Within r²SCAN, V2Pd (space group P4/nmm) (at 4 GPa) is found to have a N(E) within ~0.2 eV of E_F of 0.849 states/eV per atom. WTi5C6 (space group #187) was studied in r²SCAN, where its formation energy from the elements equals -0.30 eV per atom. Within LDA, AlInGa2S4Se2 (space group #1) (ε_[010] = +2.4%, uniaxial) is found to have a calculated band gap E_g of 0.55 eV. AcSBr (space group #129) (ε_[001] = -1.2%, uniaxial) was studied in r2SCANh, where its calculated band gap E_g equals 4.21 eV.